Calculated properties

Formula	System	Functional	Remark	Result
interstitial H in amorphous Ga-Zn oxide (Ga:Zn = 1:5)	-	HISS	a learned potential made the glass; not checked against measurements	SD over sites of the (+1/-1) CTL (hydridic H only at q = -1) 0.23 eV
low-density a-InGaZnO4 (ρ = 5.53 g/cm³)	O atom (neighbours In at 2.07 Å (which has 4 O), Zn at 2.12 Å (4 O), In at 2.14 Å (5 O), In at 2.18 Å (5 O); 2.53 Å from the defect) at an O vacancy holding one H (charge +1; as H on metal; the missing O was bonded to 1 In, 1 Ga and 1 Zn; nearest metals Ga at 1.7 Å, Zn at 2.0 Å, In at 2.3 Å, Ga at 2.8 Å and Ga at 3.3 Å)	r2SCAN ΔSCF	not checked against measurements; a learned potential made the glass; includes a lasting rearrangement of the glass; without the cell's charged background, about 0.2 eV higher per unit of positive charge	O 1s core-level shift (CLS) from the mean O binding energy in the pristine film 0.47 eV
isolated Mo adatom at a close-packed step edge of Ta(110)	-	GGA-PBEsol	the same calculation in r2SCAN+rVV10 missed its lab check on metal adatoms	Ead at the lower side of the step edge (isolated-atom reference, negative = stable) -6.799 eV
pristine α-Al2O3(0001)	ordered monolayer of the sulfonic acid C10H5F17O3S (R-SO3H → RSO3* + H*, R = 1H,1H,2H,2H-perfluorodecyl, H* on a surface anion), grafting density 2.56 molecules/nm², 1 per simulation cell	BEEF-vdW on rev-vdW-DF2 geometries	this kind of calculation missed its lab check; such changes were mostly too negative	work function change upon coating (vacuum level shift, no band bending) 0.28 eV
amorphous Si3N4 with 4.3 NH2 and 4.3 NH per nm²	reaction [C6H4N3]* + Ru(EtCp)2 → EtCp* + [C6H4N3]Ru(EtCp) (Ru(EtCp)2 = bis(ethylcyclopentadienyl)ruthenium) at a full inhibitor layer of benzotriazole (bound by benzotriazole + NH2* → C6H4N3* + NH3; 3.4 per nm²), less one molecule per cell,, 1.16 nm² cell	rev-vdW-DF2//r2SCAN+rVV10	not checked against measurements; from a constrained structure, not a true saddle; its edge-sharing tetrahedra may be unusually reactive; one patch of a glass that a learned potential made; the slab has a lower form	saddle-point energy relative to the isolated reactants 4.42 eV; barrier height measured from the adsorbed state 5.36 eV
CCC adsorbed on Mo(111)	-	optB88-vdW//rev-vdW-DF2	the same calculation in rev-vdW-DF2 missed its lab check; some starts fell apart, so it may be short-lived	reaction energy of formation from gaseous CH4 and gaseous H2 3.87 eV
elementary step CH3C(C)OH* + O* → CH3C(C)O* + OH* on Ru(0001)	-	r2SCAN+rVV10//rev-vdW-DF2	the same calculation in rev-vdW-DF2 missed its lab check; no saddle was found on the path; the top lies below the separated reactants or products	top of the proposed energy profile, referenced to the individually adsorbed reactants 0.41 eV
reaction (Cp)* → CHCHCHCHCH* on Al/Rh-terminated RhAl(110)	-	RPBE//rev-vdW-DF2	not checked against measurements	reaction energy for separately adsorbed reactants and products 1.18 eV
gas-phase reaction ReCp(CO)2(NMe3) → ReCp(CO)(NMe3) + CO	-	a collision-limit estimate on CCSD(T)//PBE0-D3(BJ)	not checked against measurements	log₁₀ of the upper-bound high-pressure-limit rate coefficient in s⁻¹ at 200 °C -9.3; log₁₀ of the upper-bound high-pressure-limit rate coefficient in s⁻¹ at 300 °C -4.4; log₁₀ of the upper-bound high-pressure-limit rate coefficient in s⁻¹ at 400 °C -1.0
gas-phase reaction BiPh3 + HF → BiPh2F + C6H6	-	ωB97M(2)//PBE0-D3(BJ)	not checked against measurements; the barrier from the reactants' complex may be much higher	ΔH^‡ at 298 K for one step, referenced to isolated reactants 75.9 kJ mol⁻¹
TiO2 (anatase, 8 f.u.) with Sc on 1 of the Ti sites and F on 1 of the O sites	lowest arrangement found, stress-free, space group Cmm2	HSE06 on r2SCAN+rVV10 geometries	not checked against measurements	calculated band-gap energy 3.7 eV
TaCp(CO)4 adsorbed on Al-terminated Al3Ta(110) precovered with 17.2 Al per nm²	slab area 1.86 × 10⁻¹⁴ cm² per cell	rev-vdW-DF2	-	shortest adsorbate-to-substrate Ta–Al bond distance 3.02 Å; shortest adsorbate-to-substrate C–Al bond distance 2.04 Å; shortest adsorbate-to-substrate O–Al bond distance 1.89 Å; length of the longest Ta-C bond within the adsorbed species 2.54 Å; maximum C–C bond distance in the adsorbate 1.43 Å; length of the longest C-O bond within the adsorbed species 1.54 Å